{"formula": "clean tungsten (110) surface", "case": "tricarbonyl(trimethylenemethane)ruthenium adsorbed on a full inhibitor layer of acetylacetone (enol) (bound by Hacac → C5H7O2* + ½ H2; 2.7 per nm²), slab cell with a surface area of 1.48 nm²", "xc": "r2SCAN+rVV10", "interatomic distance of the closest molecule–inhibitor hydrogen–hydrogen pair [angstrom]": 2.13, "Ru height of the precursor above the pristine layer's top heavy atom [angstrom]": 3.4, "q_Bader of the adsorbed molecule [e]": -0.01}
{"formula": "clean ruthenium (0001) surface", "case": "bis(ethylcyclopentadienyl)ruthenium adsorbed on a full inhibitor layer of butanoic acid (bound by nPrCOOH → C4H7O2* + ½ H2; 6.3 per nm²), slab cell with a surface area of 1.57 nm²", "xc": "r2SCAN+rVV10", "interatomic distance of the closest molecule–inhibitor hydrogen–hydrogen pair [angstrom]": 2.20, "Ru height of the precursor above the pristine layer's top heavy atom [angstrom]": 4.3, "q_Bader of the adsorbed molecule [e]": 0.00}